compound & symmetry & method & mean electron effective mass [electron masses] \\
\hline
Ru2ZrGe & Fm-3m & DFT (r2SCAN) & 0.74 \\
Cs2PuI2Cl4 & No. 12 & r2SCAN+rVV10 & 13.00 \\
YAuOTe & No. 129 & DFT (r2SCAN) & 0.58 \\
BaCa5Te6 & No. 12 & r2SCAN+rVV10 & 0.38 \\
TlPSeS2 & Immm & r2SCAN+rVV10 & 0.76 \\
monoclinic NiP2 & C2/c & DFT (r2SCAN) & 0.20 \\
FeGa2SeS3 & No. 1 & DFT (r2SCAN) & 3.10 \\
CsBBr4 & Cmcm & r2SCAN+rVV10 & 1.90 \\